DFT results

## F⁻ coordination to aqueous [Ni(H2O)6]²⁺ forming [NiF(H2O)5]⁺ and releasing H2O
LC-ωPBE-D3(BJ)/SMD//B3LYP-D4 with no outer waters results
remark: the same calculation in ωB97M-V/SMD missed its lab check; the method's mean absolute error on like measurements is 8.8 log units
log10 of the binding constant at 25 °C: 12.2

## anation of [LaF2(H2O)6]⁺ by F⁻ to yield [LaF3(H2O)5] and H2O in aqueous medium
PBE0-D3(BJ)/SMD//B3LYP-D4 with 12 explicit outer waters results
remark: the same calculation in ωB97M-V/SMD missed its lab check; the method's mean absolute error on like measurements is 2.2 log units
log10 of the binding constant at 25 °C: 1.6

## aqueous equilibrium [Fe(H2O)6]³⁺ + C2H4O7P2⁴⁻ ⇌ [Fe(C2H5O7P2)(OH)(H2O)3]⁻ + 2 H2O, ligand, in any protonation state: 1-hydroxyethane-1,1-diphosphonate
PBE0-D3(BJ)/SMD//B3LYP-D4 with no outer waters results
remark: the same calculation in ωB97M-V/SMD missed its lab check; the method's mean absolute error on like measurements is 8.8 log units
log10 of the binding constant at 25 °C: 57.2

## the aqueous equilibrium [Cu(H2O)6]²⁺ + C5H5N ⇌ [Cu(C5H5N)(H2O)4]²⁺ + 2 H2O, ligand, in any protonation state: pyridine
PBE0-D3(BJ)/SMD//B3LYP-D4 with no outer waters results
remark: the same calculation in ωB97M-V/SMD missed its lab check; the method's mean absolute error on like measurements is 8.8 log units
log10 of the binding constant at 25 °C: 5.7

## reaction [Al(H2O)6]³⁺ + SO4²⁻ ⇌ [Al(SO4)(H2O)5]⁺ + H2O in aqueous solution, ligand, in any protonation state: sulfate
r²SCAN-D4/SMD//B3LYP-D4 with 12 explicit outer waters results
remark: the same calculation in ωB97M-V/SMD missed its lab check; the method's mean absolute error on like measurements is 1.9 log units
log10 of the binding constant at 25 °C: 5.2

## aqueous complexation of [Sc(H2O)7]³⁺ with the dianion C2H6O7P2²⁻ yielding [Sc(C2H6O7P2)(H2O)5]⁺ plus 2 H2O, ligand, in any protonation state: 1-hydroxyethane-1,1-diphosphonate
r²SCAN-D4/SMD//B3LYP-D4 with 12 explicit outer waters results
remark: the same calculation in ωB97M-V/SMD missed its lab check; the method's mean absolute error on like measurements is 1.9 log units
log10 of the binding constant at 25 °C: 9.3

## aqueous complexation of [Fe(H2O)6]³⁺ with the dianion C4H4O5²⁻ yielding [Fe(C4H4O5)(H2O)4]⁺ plus 2 H2O, ligand, in any protonation state: L-malate
LC-ωPBE-D3(BJ)/SMD//B3LYP-D4 with no outer waters results
remark: the same calculation in ωB97M-V/SMD missed its lab check; the method's mean absolute error on like measurements is 8.8 log units
log10 of the binding constant at 25 °C: 29.2

## complexation reaction [SbF3(H2O)2] + F⁻ ⇌ [SbF4(H2O)]⁻ + H2O in aqueous solution
r²SCAN-D4/SMD//B3LYP-D4 with 12 explicit outer waters results
remark: the same calculation in ωB97M-V/SMD missed its lab check; the method's mean absolute error on like measurements is 1.9 log units
log10 of the binding constant at 25 °C: 2.3

## aqueous complexation reaction [Au(H2O)4]³⁺ + NO3⁻ = [Au(NO3)(H2O)3]²⁺ + H2O, ligand, in any protonation state: nitrate
r²SCAN-D4/SMD//B3LYP-D4 with 12 explicit outer waters results
remark: the same calculation in ωB97M-V/SMD missed its lab check; the method's mean absolute error on like measurements is 1.9 log units
log10 of the binding constant at 25 °C: 3.0

## reaction [Co(HO2)(H2O)5]⁺ + HO2⁻ ⇌ [Co(HO2)2(H2O)3] + 2 H2O in aqueous solution, ligand, in any protonation state: peroxide
LC-ωPBE-D3(BJ)/SMD//B3LYP-D4 with no outer waters results
remark: the same calculation in ωB97M-V/SMD missed its lab check; the method's mean absolute error on like measurements is 8.8 log units
log10 of the binding constant at 25 °C: 11.5

## complexation equilibrium [Ni(H2O)6]²⁺ + C3H6NO3⁻ ⇌ [Ni(C3H6NO3)(H2O)4]⁺ + 2 H2O in water, ligand, in any protonation state: L-serinate
PBE0-D3(BJ)/SMD//B3LYP-D4 with 12 explicit outer waters results
remark: the same calculation in ωB97M-V/SMD missed its lab check; the method's mean absolute error on like measurements is 2.2 log units
log10 of the binding constant at 25 °C: 12.0

## aqueous equilibrium [Cu(H2O)4]⁺ + C6H6NO6³⁻ ⇌ [Cu(C6H6NO6)(H2O)]²⁻ + 3 H2O, ligand, in any protonation state: nitrilotriacetate
r²SCAN-D4/SMD//B3LYP-D4 with 12 explicit outer waters results
remark: the same calculation in ωB97M-V/SMD missed its lab check; the method's mean absolute error on like measurements is 1.9 log units
log10 of the binding constant at 25 °C: 11.9